Calculations on Sn replacing Sb (8-fold site) in triclinic NaInSb in P1 (sublattice concentration 1/12) with PBEsol yield a calculated E_LUMO − E_HOMO of 0.000 eV.
Calculations on a neutral vacancy on the Te sublattice (site 2 of 7) in rhombohedral CdHg6Te7 in R3m (42-atom simulation cell) with r2SCAN yield a calculated E_LUMO − E_HOMO of 0.141 eV.
Calculations on Ge replacing Al in trigonal silver aluminum disulfide in P3m1 (25% Ge doping) with SCAN yield a calculated E_LUMO − E_HOMO of 0.000 eV.
Calculations on Sn replacing Bi (7-fold site) in orthorhombic Bi2OSF2 in Pmc2_1 (sublattice concentration 1/8) with HSE06+D3(BJ) yield a calculated E_LUMO − E_HOMO of 1.341 eV, a total magnetization of the cell of 1 μB and a maximum atom-resolved spin moment of 0.171 μB.
Calculations on Pb substituting for Tl in Pd2TlSe3 in P-3m1 (1 in 6) with HSE06 yield a calculated E_LUMO − E_HOMO of 0.000 eV.
Calculations on Li replacing In in rhombohedral indium gallium zinc oxide in R3m (sublattice concentration 1/4) with HISS yield a calculated E_LUMO − E_HOMO of 2.292 eV, a total magnetization of the cell of 2 μB and a maximum atom-resolved spin moment of 0.633 μB.
Calculations on Mg replacing vanadium in monoclinic tricalcium divanadate in C2/m (sublattice concentration 1/8) with r2SCAN yield a calculated E_LUMO − E_HOMO of 0.790 eV.
With PBEsol, we obtain for a neutral Sr-on-Ru antisite defect in double perovskite Sr2GdRuO6 (40-atom simulation cell) (remark: not the ground state) a calculated E_LUMO − E_HOMO of 0.000 eV.
With GFN1-xTB (tight binding), we obtain for a neutral vacancy on the Se sublattice (site 3 of 4) in orthorhombic ordered W0.25Mo0.75Se2 in Imm2 (24-atom simulation cell) (remark: doubtful: it relaxed to a cell whose proportions differ from the given one's by over 8%) a calculated E_LUMO − E_HOMO of 0.101 eV.
With HSEsol, we obtain for triclinic V5O12 in P1 a calculated E_LUMO − E_HOMO of 1.919 eV and a maximum atom-resolved spin moment of 0.954 μB.
Calculations on orthorhombic YSc4AlN6 in Pmm2 with PBEsol yield a calculated E_LUMO − E_HOMO of 0.121 eV.
With r2SCAN, we obtain for Ge replacing As (next to 3 Al and 1 In) in monoclinic ordered In0.5Al0.5As0.25Sb0.75 in Cm (sublattice concentration 1/6) a calculated E_LUMO − E_HOMO of 0.000 eV.
With rVV10, we obtain for a neutral vacancy on the Fe sublattice in orthorhombic iron(IV) chloride in Cmmm (40-atom simulation cell) a calculated E_LUMO − E_HOMO of 0.182 eV.
With HSE06, we obtain for Li replacing Be in tetragonal Sr3BeN2O in P4/mmm (sublattice concentration 1/4) a calculated E_LUMO − E_HOMO of 0.000 eV.
Calculations on Ba3Sr3As4P2 in P-62m with LDA yield a calculated E_LUMO − E_HOMO of 0.144 eV.
With HSE06, we obtain for Pb replacing In (site 2 of 2) in monoclinic ordered In0.75Ga0.25As0.5Sb0.5 in C2 (sublattice concentration 1/12) a calculated E_LUMO − E_HOMO of 0.000 eV.
With GAM, we obtain for monoclinic Ba3Mg2As4 in C2/m a calculated E_LUMO − E_HOMO of 0.000 eV.
Calculations on cubic Ta3Zn2N in P4_132 with PBEsol yield a calculated E_LUMO − E_HOMO of 0.000 eV.
With r2SCAN+rVV10, we obtain for As replacing Hg in stannite-type Cu2HgGeS4 (sublattice concentration 1/4) a calculated E_LUMO − E_HOMO of 0.000 eV.
With LDA, we obtain for ε-InSe in P-6m2 a calculated E_LUMO − E_HOMO of 0.188 eV.
With r2SCAN, we obtain for a neutral Ra vacancy in RaB2SnO6 in R-3 (40-atom cell) (remark: doubtful: the cell's symmetry or starting geometry may have kept it from a lower structure) a calculated E_LUMO − E_HOMO of 0.000 eV.
Calculations on tetragonal Cu2HgSnS4 in I-42m with AM05 yield a calculated E_LUMO − E_HOMO of 0.030 eV.
With HSE06, we obtain for a neutral Cu vacancy (site 1 of 2) in K2Cu3Se4O12 in P-1 (42-atom cell) a calculated E_LUMO − E_HOMO of 1.476 eV, a total magnetization of the cell of 3 μB and a maximum atom-resolved spin moment of 0.779 μB.
Calculations on Ge replacing Sn in tetragonal CaMgSn in P4/nmm (sublattice concentration 1/8) with HSE06 yield a calculated E_LUMO − E_HOMO of 0.180 eV.
Calculations on Ni substituting for Cr (site 1 of 2) in CaCrF5 in C2/m (1 in 4) with HSE06 yield a calculated E_LUMO − E_HOMO of 0.529 eV, a total magnetization of the cell of 0.000 μB and a maximum atom-resolved spin moment of 2.847 μB.
With HSE06, we obtain for Si replacing Ga (site 2 of 5) in monoclinic ordered In0.375Ga0.625P in Cm (sublattice concentration 1/15) a calculated E_LUMO − E_HOMO of 0.000 eV.
Calculations on Sn substituting for Ga (site 2 of 6) in Ga6P5Sb in P3m1 (1 in 24) with HSE06 yield a calculated E_LUMO − E_HOMO of 0.000 eV.
Calculations on Sb replacing Ge (site 6 of 8) in monoclinic ordered GeS0.375Se0.125Te0.5 in Cm (12.5% Sb doping) with r2SCAN yield a calculated E_LUMO − E_HOMO of 0.000 eV.
With DD-PBE0, we obtain for a neutral vacancy on the S sublattice in rhombohedral BaMgS2O8 in R-3 (48-atom simulation cell) a calculated E_LUMO − E_HOMO of 5.258 eV, a total magnetization of the cell of 6 μB and a maximum atom-resolved spin moment of 1.487 μB.
With DD-r2SCANH, we obtain for neutral H in an interstitial position in tetragonal ordered KCaP0.5As0.5 in P4mm (24-atom simulation cell) a calculated E_LUMO − E_HOMO of 1.252 eV, a total magnetization of the cell of 1 μB and a maximum atom-resolved spin moment of 0.269 μB.
Calculations on a neutral vacancy on the C sublattice (site 4 of 6) in monoclinic TiSi2C3 in Cm (48-atom simulation cell) with PBEsol yield a calculated E_LUMO − E_HOMO of 0.130 eV.
Calculations on Si replacing As in trigonal ordered In0.5Ga0.5As0.25Sb0.75 in P3m1 (sublattice concentration 1/4) with r2SCAN+D3(BJ) yield a calculated E_LUMO − E_HOMO of 0.000 eV.